Within r²SCAN+rVV10, HfPtSe2Te2 in P3m1 is found to have a unit-cell edge length a of 3.860 Å, a c lattice constant of 12.19 Å, a mass per unit volume of 8.309 g/cm^3 and a mean nearest-neighbour (NN) spacing of 2.666 Å. Within PBE+D3(BJ), Sc2TeSe in P3m1 is found to have a unit-cell edge length a of 3.844 Å, a c lattice constant of 22.37 Å, a mass per unit volume of 5.159 g/cm^3, a mean nearest-neighbour (NN) spacing of 2.769 Å, a shortest bond length from Se to its first coordination sphere of 2.608 Å and a d_max from Se to its first coordination shell of 2.813 Å. Rb2NiZn3F10 in P-1 was studied in PBE+U, where its unit-cell edge length a equals 6.371 Å, its length of lattice vector b equals 6.839 Å and its c lattice constant equals 7.294 Å. Within PBE+D3(BJ), LiOH in P4/nmm (-1% biaxial strain in the (001) plane) is found to have a unit-cell edge length a of 3.471 Å, a c lattice constant of 4.107 Å, a mass per unit volume of 1.607 g/cm^3, a mean nearest-neighbour (NN) spacing of 1.292 Å, a shortest bond length from H to its first coordination sphere of 0.969 Å and a d_max from H to its first coordination shell of 0.969 Å. Experiment gives unstrained LiOH (P4/nmm) a density of 1.43 g/cm³. Experiment gives unstrained LiOH (tetragonal, P4/nmm) a = 3.56, c = 4.34 Å. antifluorite Mg2Sn in Fm-3m (at 3 GPa) was studied in GGA-PBE, where its unit-cell edge length a equals 6.667 Å, its mass per unit volume equals 3.751 g/cm^3, its mean nearest-neighbour (NN) spacing equals 2.887 Å, its shortest bond length from Mg to its first coordination sphere equals 2.887 Å, its d_max from Mg to its first coordination shell equals 2.887 Å and its volume change equals -6.192 %. Experiment gives Mg2Sn (antifluorite, Fm-3m) at ambient pressure a density of 3.53 g/cm³. Experiment gives Mg2Sn (cF12, Fm-3m) at ambient pressure a = 6.76 Å. Within GGA-PBE, ZrAl2Sn in Pmm2 is found to have a unit-cell edge length a of 3.078 Å, a length of lattice vector b of 5.077 Å, a c lattice constant of 5.177 Å, a mass per unit volume of 5.418 g/cm^3 and a d_max from Al to its first coordination shell of 3.108 Å. ZnInGaTe4 in C2 (+1.5% biaxial strain in the (001) plane) was studied in r²SCAN, where its unit-cell edge length a equals 8.519 Å, its length of lattice vector b equals 12.54 Å, its c lattice constant equals 6.080 Å, its mass per unit volume equals 5.438 g/cm^3, its mean nearest-neighbour (NN) spacing equals 2.683 Å and its shortest bond length from In to its first coordination sphere equals 2.822 Å. FeCo3Ge2O8 in C2/m was studied in PBE+U, where its unit-cell edge length a equals 10.45 Å, its length of lattice vector b equals 11.95 Å, its c lattice constant equals 5.952 Å and its β (conventional cell) equals 124.7 °. Sc4InN5 in R-3m (+0.75% biaxial strain in the (10-10) plane) was studied in GGA-PBE, where its unit-cell edge length a equals 3.228 Å, its c lattice constant equals 39.57 Å, its mass per unit volume equals 5.060 g/cm^3, its mean nearest-neighbour (NN) spacing equals 2.266 Å, its shortest bond length from N to its first coordination sphere equals 2.247 Å and its d_max from N to its first coordination shell equals 2.344 Å. Within GGA-PBEsol, Si5Ge3 in P-43m is found to have a unit-cell edge length a of 5.512 Å, a mass per unit volume of 3.553 g/cm^3, a mean nearest-neighbour (NN) spacing of 2.375 Å, a shortest bond length from Ge to its first coordination sphere of 2.395 Å and a d_max from Ge to its first coordination shell of 2.395 Å. Within GGA-PBEsol, wurtzite InN in P63mc (+1% biaxial strain in the (0001) plane) is found to have a unit-cell edge length a of 3.567 Å, a c lattice constant of 5.660 Å, a mass per unit volume of 6.860 g/cm^3, a mean nearest-neighbour (NN) spacing of 2.164 Å, a shortest bond length from In to its first coordination sphere of 2.164 Å and a d_max from In to its first coordination shell of 2.167 Å. When unstrained InN (P63mc) is measured, the density is 6.81 g/cm³ (298 K). When unstrained InN (wurtzite, P63mc) is measured, a = 3.545, c = 5.703 Å (298 K). In2AlAs3 in P3m1 was studied in GGA-PBE, where its unit-cell edge length a equals 4.264 Å, its c lattice constant equals 20.93 Å, its mass per unit volume equals 4.852 g/cm^3 and its mean nearest-neighbour (NN) spacing equals 2.573 Å.